Computed values

[r²SCAN] Li8Sb2O9 (C2/m): mean atomic volume = 10 A^3/atom